Formula, Space group, System, Functional, Binding energy of a single interstitial H atom [eV], Relaxation volume of one H interstitial [Å3], Δμ_tot of the cell upon incorporation of a single H atom [μ_B]
TiCoGa5, No. 123, H interstitial defect (H_{i}), BEEF-vdW, -1.00, 3.9, 0.00